Crystal  Space group  Case  Functional  Remark  Result
MoP  P63/mmc  +2% biaxial strain in the (0001) plane  PBEsol  -  lattice strain Δd/d_0 of the (0001) planes -1.310 %
BeZn3Te4  P3m1  +1.8% shear strain between [1-100] and [0001]  PBEsol  -  strain energy E_s 0.582 meV atom⁻¹; shearing stress (τ) 0.389 GPa
Fe6CoNi  Amm2, orthorhombic  -  PET-OMat-S (machine-learned potential)  -  formation energy -0.01 eV per atom
Zr3RuFe  P6_3/m, hexagonal  -  PBE  -  V/N 19.6 Å³ per atom
HfGeO4  P-4m2, tetragonal  under 8 GPa  LDA  doubtful  reciprocal of the direction-averaged inverse hole effective mass 1.541 m₀
Ge4S5Se3  Cm  -  SevenNet-0 (machine-learned potential)  -  softest optical mode frequency at q = 0 (negative if unstable) 53.21 cm^-1
Ge2Ga2O5  P-3m1, trigonal  -  SevenNet-l3i5 (machine-learned potential)  doubtful: it includes the strain energy of another functional's geometry  formation energy -1.14 eV per atom
Ti2N2O  Cmc2_1, orthorhombic  -  SevenNet-0+D3(BJ) (machine-learned potential)  without LO-TO splitting  maximum zone-center phonon frequency (no LO-TO splitting) 739 cm^-1